Calculated properties

crystal; space group; system; theory; result
MoS2; -; two-dimensional (2D) nanosheet, uniaxially strained by +2% along a shortest lattice vector, transverse dimensions unchanged; r2SCAN meta-GGA; computed VBM–CBM gap 1.52 eV
Ge3Si; P-6m2, #187; uniaxial [0001] strain of +3%, laterally clamped; Tersoff (force field); "strain energy per atom 9.862 meV/atom; uniaxial stress σ (positive in tension) 4.745 GPa"